crystal  space group  functional  result
As₅Se₈  F4̄3m  r²SCAN+rVV10  average Bader charge of As 0.63 e; average Bader charge of Se -0.40 e
Zn₈Mg₃Sc  P3m1  r2SCAN  interband imaginary permittivity ε″ at 3 eV 16; interband imaginary permittivity ε″ at 5 eV 3.7
Mn₃P₄O₁₄  P1  r²SCAN+U  depth of the opposite-spin VBM below the overall VBM 1.31 eV; opposite-spin conduction band edge above the CBM 2.48 eV
Ti₃Zr₄  P6₃/m  r2SCAN  average Bader charge of Zr -0.04 e; average Bader charge of Ti 0.07 e
ZnRu₅Ti₄  P4/mmm  r2SCAN  mean imaginary part of the interband dielectric function from 800 to 2500 nm 15
Cu₄La  I4/mmm  r2SCAN  interband imaginary permittivity ε″ at 0.5 eV 54; interband imaginary permittivity ε″ at 0.75 eV 57; interband imaginary permittivity ε″ at 1 eV 39; interband imaginary permittivity ε″ at 1.25 eV 30; interband imaginary permittivity ε″ at 1.5 eV 17; interband imaginary permittivity ε″ at 2 eV 15
TcRbCl₆  R3̄m  r²SCAN+rVV10  R at λ = 450 nm 18 %; R at λ = 550 nm 21 %; R at λ = 633 nm 19 %; R at λ = 650 nm 18 %
NbMnMg₂O₆  P1  r²SCAN+U  average electron effective mass 9.80 mₑ